DFT results

Within HSE06+D3(BJ), O4S3TeTi4 in I4mm, no. 107 is found to have a calculated Eg^dir of 1.111 eV and a median of the optical transition energies of 3.649 eV. Within HSE06, Ag2CuPO4 in P1 (+0.8% uniaxial strain along [001]) is found to have a calculated Eg^dir of 2.237 eV and a directionally averaged hole effective mass (harmonic mean) of 2.483 m_0. ZnTl3AsSe4 in P1 (+0.5% biaxial strain in the (001) plane) was studied in HSEsol, where its calculated Eg^dir equals 0.682 eV. Within SCAN, H4K2Ni in I4/mmm, no. 139 is found to have a calculated Eg^dir of 1.697 eV. As3Ga2In3Sb2 in Imm2, no. 44 was studied in HSE06, where its calculated Eg^dir equals 0.195 eV. Within HSE06@PBE, MgPbSSe in R3m, no. 160 (under uniaxial strain of +2.4% in the [0001] direction) is found to have a calculated Eg^dir of 1.850 eV. Within HSE06, Al2AsGa4Sb5 in C2, no. 5 ((001) biaxial strain, ε = -0.5%) is found to have a calculated Eg^dir of 1.169 eV, a directionally averaged hole effective mass (harmonic mean) of 0.136 m_0, a strain-induced change in total energy of 0.554 meV/atom and a mean in-plane stress σ∥ (positive = tensile) of -0.571 GPa. Within HSE06+D3(BJ), C2H6Cl2SO in P21, no. 4 is found to have a calculated Eg^dir of 3.734 eV. Within GW (G0W0 from r2SCAN), Ge2O6Sn3Zn in P4mm, no. 99 is found to have a calculated Eg^dir of 1.818 eV. Within HSE06, AsGePSnZn in P1, no. 1 ((001) biaxial strain, ε∥ = +2%, ε⊥ = 0) is found to have a calculated Eg^dir of 0.623 eV. Within evGW0@r2SCAN, O6Ta3Zr in R-3, no. 148 is found to have a calculated Eg^dir of 2.461 eV. Within DD-PBE0, BeCu2I4 in I-42m, no. 121 is found to have a calculated Eg^dir of 3.799 eV. AlGaIn2O4 in I-4, no. 82 was studied in HSE06, where its calculated Eg^dir equals 2.617 eV. Mg3Se5TeZn3 in P3m1, no. 156 was studied in HLE16, where its calculated Eg^dir equals 2.054 eV. Cs2BaPb2Te4 in C2/m (+2.4% shear strain between [001] and [010]) was studied in HSE06, where its calculated Eg^dir equals 1.428 eV, its directionally averaged hole effective mass (harmonic mean) equals 0.949 m_0, its strain-induced change in total energy equals 0.443 meV/atom and its shear stress σs equals 0.132 GPa. BaMgO6TaY in F-43m, no. 216 was studied in HSE06, where its calculated Eg^dir equals 4.546 eV and its directionally averaged hole effective mass (harmonic mean) equals 1.133 m_0. In the lab, MgO (rocksalt, Fm-3m) shows a band gap of 7.5 eV (direct). Within HSE06, CsCl-type magnesia is found to have a calculated Eg^dir of 5.343 eV and a directionally averaged hole effective mass (harmonic mean) of 1.061 m_0. C6H28N6S6Si2 in P-1, no. 2 was studied in DD-r2SCANH, where its calculated Eg^dir equals 5.811 eV. Within LDA, Pb4S6SeSn3 in Cm, no. 8 (under uniaxial strain of +2% in the [010] direction) is found to have a calculated Eg^dir of 0.248 eV. Au3NbS3Se in R3m was studied in HSE06, where its calculated Eg^dir equals 2.159 eV and its directionally averaged hole effective mass (harmonic mean) equals 0.491 m_0. Br7STa3 in Cm, no. 8 was studied in OFR2, where its calculated Eg^dir equals 0.885 eV. Within PBEsol+D3(BJ), C15H15N3O2 in P-1, no. 2 (P = 4 GPa) is found to have a calculated Eg^dir of 1.219 eV. AlAs7Ga2In5P in Pm, no. 6 ((100) biaxial strain, ε = -1.5%) was studied in HSE06, where its calculated Eg^dir equals 0.870 eV, its strain-induced change in total energy equals 4.864 meV/atom and its mean in-plane stress σ∥ (positive = tensile) equals -2.019 GPa. AgAlIn4Se8 in P-42m, no. 111 was studied in HSE03, where its calculated Eg^dir equals 1.283 eV.